First-principles data

With LDA, we obtain for a neutral Ni vacancy (VNi) (site 1 of 4) in Sc3Ni8In [P3m1, No. 156] (36-atom host supercell, chemical potentials taken from the elemental phases) (remark: doubtful: it includes the strain energy of another functional's geometry) a defect formation energy of 2.14 eV. With r²SCAN, we obtain for a neutral Sc vacancy (VSc) in YScHf2P4 [P2/m, No. 10] (32-atom host supercell, chemical potentials taken from the elemental phases) a defect formation energy of 3.58 eV. With PET-OMat-S (machine-learned potential), we obtain for a neutral B vacancy (3-fold site) in VB3 [C2/m] (24-atom cell, V-rich) a defect formation energy of 1.37 eV. Calculations on a neutral Ti vacancy (VTi) in TiTa2Fe3 [P4/mmm, No. 123] (24-atom host supercell, chemical potentials taken from the elemental phases) with PET-OMat-S (machine-learned potential) yield a defect formation energy of 3.13 eV.